When K3NdP2S8 (space group P21/c) is calculated with hybrid DFT (HSE06) (remark: 4f levels left out), the calculated Eg is 3.47 eV. When Sc4SnTe4 (space group C2/m) is calculated with r²SCAN+rVV10, the ρ × λ (worst axis) is 111 ×10⁻¹⁶ Ω m². When layered perovskite BaLa4Ti4O15 is calculated with DFT (r2SCAN), the me* in the ab plane is 1.9 mₑ. When Pt6CuAl (space group P4/mmm) is calculated with DFT (r2SCAN), the Vzz(Al) is -0.24 ×10²¹ V/m², the electric field gradient asymmetry η at the aluminum nucleus is 0.00, the Al quadrupolar coupling magnitude is 0.866 MHz and the highest Al NQR frequency is 0.260 MHz.